Computed values

formula & symmetry & functional & remark & energy of mixing from ScAl3 and ZrAl3 in the Pm-3m structure [meV/atom] \\
\hline
trigonal Zr-Sc-Al compound ZrSc₂Al₉ & P-3m1 & r²SCAN & doubtful & -3.176 \\